hydroxylated monoclinic HfO2(-111), with 2.3 terminal OH, 2.3 bridging OH and 2.3 H2O per nm², C atom (bonded to 3 H and C) of intact adsorbed EtSH, coverage 0.76 per nm² by PBEsol ΔSCF on r2SCAN+rVV10 geometries (remark: not checked against measurements) -> Eb(C 1s) − Eb(1s of C bonded to 3 H and C in gaseous EtSH) -0.86 eV
monoclinic (P21/c) Hf0.5Zr0.5O2 with Y on 6.25% of cation sites and H on 3.12% of anion sites, no applied stress, one SQS realization with cell contents Hf15Zr15Y2O62H2 by HSE -> mean static k value at fixed strain 17.7, minimum principal static dielectric constant (clamped, constant strain) 15.1, median principal value of the static relative permittivity tensor, constant strain 18.3, greatest principal value of the static relative permittivity tensor at zero strain change 19.7
cuprite copper(I) oxide, sodium incorporated on the copper sublattice adjacent to magnesium incorporated on the copper sublattice, charge +1, atom: Na with 4 O at 2.23 to 2.32 Å and 5 Cu at 2.57 to 2.85 Å, part of the defect by r2SCAN ΔSCF (remark: such values missed their lab check, which had only other elements) -> Na 1s XPS chemical shift vs. Na on the Cu site (q = 0) 0.61 eV, initial-state term of ΔEB(Na 1s) (reference: Na on the Cu site, defect charge 0) 0.64 eV, final-state screening term in ΔEB(Na 1s) relative to Na_Cu(q = 0) -0.03 eV
a-Al2O3 on monolayer MoS2, O dangling bond (backed by two Al) (charge -1; 1.6 Å into the amorphous Al2O3 from the interface; nearest its centre are O at 0.0 Å, Al at 1.7 Å and Al at 1.7 Å) in a stack by PBEsol on HSE06+D3(BJ) geometries (remark: atoms' shifts narrowly missed their lab check; one small model of the interface) -> change in initial-state O 1s binding energy caused by the defect at one atom 3.1 Å from its centre -0.57 eV, change in initial-state S 2p binding energy caused by the defect at one atom 3.1 Å from its centre -0.32 eV, change in initial-state O 1s binding energy caused by the defect at one atom 3.2 Å from its centre -0.59 eV, change in initial-state O 1s binding energy caused by the defect at one atom 3.7 Å from its centre -0.29 eV, defect-induced chemical shift of the aluminum 2p binding energy (initial state, one atom, lower-valued of 2 environments at 3.8 Å from the defect centre) -0.48 eV, defect-induced initial-state Al 2p binding-energy shift for one atom 3.8 Å from the defect center (higher-valued of 2 site types at that distance) -0.32 eV
a-GaZnO (Ga:Zn = 5:1), Ga atom (bonded to 4 O; 3.96 Å from the defect) at an O vacancy (charge 0; the missing O was bonded to 2 Ga and 1 Zn; nearest metals Ga at 1.4 Å, Ga at 1.6 Å, Zn at 2.3 Å, Ga at 2.8 Å and Ga at 3.2 Å) by HSE06 on r2SCAN geometries (remark: such values missed their lab check; a learned potential made the glass) -> gallium-71 quadrupolar coupling C_Q -24.6 MHz
amorphous oxide with a metal composition of In:Ga:Zn = 2:1:1, O atom (bonded to 2 In and 1 Ga; to 3 In and 1 Ga without the defect; 1.73 Å from the defect) at interstitial H (charge -1; as a hydroxyl; nearest metals Ga at 2.4 Å, In at 2.5 Å, Ga at 2.7 Å, Zn at 2.7 Å and In at 2.7 Å) by HSE06 on r2SCAN geometries (remark: such values missed their lab check; a learned potential made the glass; metals trap two of the electrons, and in HSE06 such forms are almost never as stable as charge +1; includes a lasting rearrangement of the glass) -> ¹⁷O quadrupole coupling C_Q (eQV_zz/h) -3.84 MHz
β-Si3N4(0001) with respective NH2 and NH surface densities of 6.0 and 6.0 nm⁻², reaction Ta-N-H* + BCl3 → Ta-N-BCl2* + HCl (next cycle's ligand exchange; following N-H* + TaCl5 → N-TaCl4* + HCl and then N-TaCl4* + NH3 → N-TaCl3(NH2)* + HCl and then N-TaCl3(NH2)* + NH3 → N-TaCl2(NH2)2* + HCl and then N-TaCl2(NH2)2* + NH3 → N-TaCl(NH2)3* + HCl and then N-TaCl(NH2)3* + NH3 → N-Ta(NH2)4* + HCl; the grafted Ta is bonded to one NH of the surface), cell area 1.50 nm² by transition-state theory on HSE06-D3(BJ)//r2SCAN+rVV10 (remark: r2SCAN+rVV10 missed its lab check on barriers; the products lie above the transition state) -> log10 of the first-order rate constant in s⁻¹ for barrier crossing from the adsorbed state at 100 °C 0.0, log10 of the first-order rate constant in s⁻¹ for barrier crossing from the adsorbed state at 200 °C 2.7, log10 of the first-order rate constant in s⁻¹ for barrier crossing from the adsorbed state at 300 °C 4.4, log10 of the first-order rate constant in s⁻¹ for barrier crossing from the adsorbed state at 400 °C 5.6
zinc-blende GaP (F-43m), Mn migration by the interstitial mechanism, path: the lowest for long-range travel, charge +2 by r²SCAN (remark: not checked against measurements) -> lowest principal value of the elastic dipole difference, saddle point minus orientation-averaged ground state (positive = expansive) 0.0 eV, middle principal value of the elastic dipole difference between the transition state and the orientational average of the ground state, positive for expansion 3.0 eV, highest principal value of the activation elastic dipole tensor (saddle point minus orientation-averaged ground state, positive for expansion) 3.0 eV